{"formula": "amorphous In-Ga-Zn oxide (In:Ga:Zn = 1:3:6)", "case": "H atom (neighbours Zn at 1.62 Å (which has 3 O), Zn at 1.69 Å (3 O); nearest O at 2.41 and 2.56 Å) at an O vacancy with one H 2.9 Å away (charge -1; as H on metal; the missing O was bonded to 1 Ga and 2 Zn; the metals nearest to the vacant site are Ga at 1.5 Å, Zn at 1.7 Å, Zn at 1.8 Å, Zn at 2.7 Å and Ga at 3.3 Å)", "xc": "LAK on r2SCAN geometries", "remark": "such values missed their lab check, which had only other elements; a learned potential made the glass; metals trap two of the electrons, and in HSE06 such forms are almost never as stable as charge +1", "quadrupole coupling C_Q of ²H [MHz]": 0.078, "field-gradient asymmetry η": 0.28}